DFT results

We ran PBEsol on the Σ87 (11 -7 2)[11-2] symmetric tilt grain boundary in bcc Ta (remark: not checked against measurements; may depend on the cell's size) and found that its work of separation (W_sep) is 4.15 J m⁻².

We ran r2SCAN on the Σ5 (001) twist grain boundary in fcc Ag (remark: not checked against measurements) and found that its work of separation (W_sep) is 1.56 J m⁻².

We ran PBEsol on an asymmetric Σ3 (441)//(225) tilt boundary about [1-10] in BCC Mo (remark: not checked against measurements) and found that its work of separation (W_sep) is 5.06 J m⁻².

We ran RPBE on the (221)[1-10] Σ9 symmetric tilt grain boundary in fcc rhodium (remark: not checked against measurements) and found that its work of separation (W_sep) is 3.00 J m⁻².